First-principles data

formula; system; theory; remark; result
gaseous TiCl3(NSi2H6); NSi2H6: disilylamido; PBE0-D3(BJ); -; "d(Ti-Cl), centre to ligand 2.190 Å; d(Ti-N), centre to ligand 1.837 Å; intrinsic atomic orbital charge on the central Ti 1.23 e; net atomic charge of the central titanium atom by Bader partitioning 2.09 e"
gas-phase insertion TiCpCl3 + SiCl2 → Ti(SiCl3)CpCl2; -; ωB97X-D3(BJ); -; "Ti···Cl separation in the product after cleavage of this bond 3.82 Å; MBO(Ti···Cl) for the cleaved bond in the product 0.04; Ti–Si internuclear separation for the product's new bond 2.50 Å; MBO(Ti–Si) for the new bond in the product 0.87; Si–Cl internuclear separation for the product's new bond 2.06 Å; MBO(Si–Cl) for the new bond in the product 1.16"
gas-phase ligand exchange Ti(N(CH3)2)4 + SiH2Cl2 → Ti(N(CH3)2)3Cl + SiH2ClN(CH3)2; -; ωB97X-D3(BJ); -; "new Ti–Cl bond length in the first product 2.28 Å; Mayer bond order of the new Ti-Cl bond in the first product 0.99; first product's Hirshfeld charge on titanium 0.45 e; new Si–N bond length in the second product 1.70 Å; Mayer bond order of the second product's new silicon–nitrogen bond 1.21; Hirshfeld charge on Si in the second product 0.36 e"
gaseous TiCl(NH3); name: amminechlorotitanium; ωB97X-D3(BJ); a ground state's spin is unsure; "Ti–Cl separation 2.305 Å; Ti–N separation 2.275 Å; angle subtended at Ti by Cl and N 180 degrees"
gaseous TiCl3(SMe)⁺; doublet, cation of: trichloro(methanethiolato)titanium; ωB97X-D3(BJ); -; "distance from the titanium centre to a ligand chlorine atom 2.125 Å; Ti–S separation 2.433 Å; angle subtended at Ti by two Cl atoms 116 degrees; minimum bond angle θ(Cl–Ti–S) 101 degrees; largest ∠Cl–Ti–S 103 degrees"
the reactant complex of the gas-phase abstraction TiCl4 + SiCl3 → TiCl3 + SiCl4; doublet; ωB97X-D3(BJ); -; "d(Ti–Cl) for the bond broken by the reaction 2.18 Å; Ti-Cl MBO (bond broken on reaction) 1.14; Si–Cl distance (bond formed in the reaction) 3.11 Å; Si-Cl Mayer bond order (bond formed by the reaction) 0.06"